{"formula": "monoclinic Al3Ga2BSb4As2", "sg": "#8", "xc": "DFT-PBEsol", "volume [Å3/atom]": 24.8}
{"formula": "AgSAsO", "sg": "P21", "xc": "r2SCAN-L", "theoretical widest gap in the density of states around E_F [eV]": 1.957, "theoretical energy separation between the highest filled and lowest empty states [eV]": 1.957}
{"formula": "monoclinic VNbS5", "sg": "#11", "case": "sheet, thickness 1 layer", "xc": "HSE06+D3(BJ)", "theoretical electronic band gap [eV]": 0.00}
{"formula": "Hf2S3Te", "case": "neutral Te-on-S antisite (site 3 of 3) in a sheet, 36-atom cell, from the pure elements", "xc": "DFT-PBEsol", "formation enthalpy [eV]": 1.32}
{"formula": "(0001)-oriented rhombohedral Al2Ga2Co3 surface", "sg": "#166", "case": "12.8-Å-thick slab", "xc": "DFT (LDA)", "density of states within about 0.2 eV of the Fermi energy [states/eV per atom]": 0.728}
{"formula": "CaCu6Sb4", "sg": "P3", "case": "neutral Sb vacancy (9-fold site), 33-atom cell", "xc": "MVS", "density of states within about 0.4 eV of the Fermi energy [states/eV per atom]": 0.351}
{"formula": "monoclinic Cr2Ag2SiS6", "sg": "#12", "case": "P at the S position (P(S)) (3-fold site), 1-in-18 replacement", "xc": "DFT-r2SCAN", "remark": "not the ground state", "net spin magnetisation per cell [μ_B]": 17, "largest local magnetic moment (spin contribution) [μ_B]": 2.855}
{"formula": "tetragonal ordered In0.5Ga0.5S", "sg": "#140", "xc": "SCAN", "remark": "doubtful", "extinction coefficient κ (λ = 589 nm)": 0.377}